Compound & Symmetry & Method & Calculated energy band gap [eV] \\
\hline
Na2GaTeO4F3 & Imma & DFT-r2SCAN & 2.3 \\
Mg3Rh2F12 & P-421m & DFT-HSE06 & 3.4 \\